1. PbRb2O3 (Cmc21, no. 36): DFT (r2SCAN) D_calc 5.78 g cm⁻³, energy relative to competing phases -43 meV atom⁻¹, cohesive energy E_c 3.49 eV atom⁻¹ [experiment: PbRb2O3 (Pnma): density 5.69 g/cm³ (directly measured, not X-ray density)]